Calculated properties

Crystal & Space group & Theory & Result \\
\hline
HoFeCo & Imma & r2SCAN & ρ 9.87 g cm⁻³; formation energy ΔEcp relative to the most competing phases 12 meV atom⁻¹; total DOS at the Fermi energy 0.50 per eV per atom \\
GeTe3Zr & Pnma, No. 62 & r2SCAN & ρ 5.40 g cm⁻³; formation energy ΔEcp relative to the most competing phases 43 meV atom⁻¹; cohesive energy 3.91 eV atom⁻¹ \\
BiO9Ta3 & Pnma, No. 62 & r²SCAN+rVV10 & ρ 9.52 g cm⁻³; formation energy ΔEcp relative to the most competing phases 8 meV atom⁻¹; cohesive energy 6.92 eV atom⁻¹ \\
Cu3GaTe4 & Pmn2_1, No. 31 & r²SCAN+rVV10 & ρ 6.25 g cm⁻³; formation energy ΔEcp relative to the most competing phases 18 meV atom⁻¹; cohesive energy 3.36 eV atom⁻¹; total DOS at the Fermi energy 0.55 per eV per atom \\
Cs2Se3Si & C2/m, No. 12 & r²SCAN+rVV10 & ρ 4.05 g cm⁻³; formation energy ΔEcp relative to the most competing phases -33 meV atom⁻¹; cohesive energy 3.60 eV atom⁻¹ \\
IrSbSc & Pnma, No. 62 & r2SCAN & ρ 10.24 g cm⁻³; formation energy ΔEcp relative to the most competing phases 87 meV atom⁻¹; cohesive energy 5.45 eV atom⁻¹; total DOS at the Fermi energy 0.42 per eV per atom \\
Sc2Zr & C2/m, No. 12 & r2SCAN & ρ 4.13 g cm⁻³; formation energy ΔEcp relative to the most competing phases 5 meV atom⁻¹; cohesive energy 4.58 eV atom⁻¹; total DOS at the Fermi energy 0.81 per eV per atom \\
Sr3Si2As4 & C2/c & r2SCAN & ρ 4.21 g cm⁻³; formation energy ΔEcp relative to the most competing phases -55 meV atom⁻¹; cohesive energy 3.92 eV atom⁻¹ \\
Cd3Se2Te & Fdd2, No. 43 & r²SCAN+rVV10 & ρ 5.69 g cm⁻³; formation energy ΔEcp relative to the most competing phases 8 meV atom⁻¹; cohesive energy 2.63 eV atom⁻¹ \\
PS4Sc5 & Immm, No. 71 & r2SCAN & ρ 3.56 g cm⁻³; formation energy ΔEcp relative to the most competing phases 9 meV atom⁻¹; cohesive energy 5.59 eV atom⁻¹; total DOS at the Fermi energy 0.47 per eV per atom \\
GdLa2O3 & Immm, No. 71 & r2SCAN & ρ 8.26 g cm⁻³; formation energy ΔEcp relative to the most competing phases 67 meV atom⁻¹; cohesive energy 6.42 eV atom⁻¹; total DOS at the Fermi energy 0.49 per eV per atom \\
B2Ru3Y & P6/mmm, No. 191 & PBEsol & ρ 8.91 g cm⁻³; formation energy ΔEcp relative to the most competing phases -8 meV atom⁻¹; total DOS at the Fermi energy 0.58 per eV per atom \\
AlFe4Si3 & P4/mmm, No. 123 & r2SCAN & ρ 6.69 g cm⁻³; formation energy ΔEcp relative to the most competing phases 1 meV atom⁻¹; cohesive energy 4.83 eV atom⁻¹; total DOS at the Fermi energy 0.26 per eV per atom \\
perovskite bismuth indate & Pna2_1, No. 33 & r2SCAN & ρ 8.73 g cm⁻³; formation energy ΔEcp relative to the most competing phases 29 meV atom⁻¹; cohesive energy 4.18 eV atom⁻¹ \\
Al3GaMn & Imma, No. 74 & r2SCAN & ρ 4.33 g cm⁻³; formation energy ΔEcp relative to the most competing phases 99 meV atom⁻¹; cohesive energy 3.45 eV atom⁻¹; total DOS at the Fermi energy 0.30 per eV per atom \\
Lu2Se & P6_3/mmc, No. 194 & r2SCAN & ρ 9.28 g cm⁻³; formation energy ΔEcp relative to the most competing phases 31 meV atom⁻¹; cohesive energy 4.90 eV atom⁻¹; total DOS at the Fermi energy 0.62 per eV per atom \\
NTi3Zn3 & Fd-3m, No. 227 & r2SCAN & ρ 6.34 g cm⁻³; formation energy ΔEcp relative to the most competing phases -11 meV atom⁻¹; cohesive energy 4.13 eV atom⁻¹; total DOS at the Fermi energy 0.60 per eV per atom \\
InSbTe3 & P2_1/m, No. 11 & r²SCAN+rVV10 & ρ 6.36 g cm⁻³; formation energy ΔEcp relative to the most competing phases 13 meV atom⁻¹; cohesive energy 2.85 eV atom⁻¹; total DOS at the Fermi energy 0.09 per eV per atom \\
antimony thiophosphate & P-1, No. 2 & r²SCAN+rVV10 & ρ 3.03 g cm⁻³; formation energy ΔEcp relative to the most competing phases -63 meV atom⁻¹; cohesive energy 3.43 eV atom⁻¹ \\
orthorhombic Sr2Ge & Pnma & r2SCAN & ρ 4.07 g cm⁻³; formation energy ΔEcp relative to the most competing phases -59 meV atom⁻¹; cohesive energy 3.14 eV atom⁻¹ \\
Bi3CaO6 & R-3, No. 148 & r²SCAN+rVV10 & ρ 8.03 g cm⁻³; formation energy ΔEcp relative to the most competing phases 97 meV atom⁻¹; cohesive energy 4.31 eV atom⁻¹; total DOS at the Fermi energy 0.25 per eV per atom \\
CHf2Se MAX phase & - & r²SCAN+rVV10 & ρ 11.84 g cm⁻³; formation energy ΔEcp relative to the most competing phases -99 meV atom⁻¹; cohesive energy 7.29 eV atom⁻¹; total DOS at the Fermi energy 0.14 per eV per atom \\
AlO6Ta2 & P4_2/mnm, No. 136 & r2SCAN & ρ 8.36 g cm⁻³; formation energy ΔEcp relative to the most competing phases 34 meV atom⁻¹; cohesive energy 7.13 eV atom⁻¹ \\
CIn2Te & I-42d, No. 122 & r2SCAN & ρ 6.28 g cm⁻³; formation energy ΔEcp relative to the most competing phases 445 meV atom⁻¹; cohesive energy 3.47 eV atom⁻¹ \\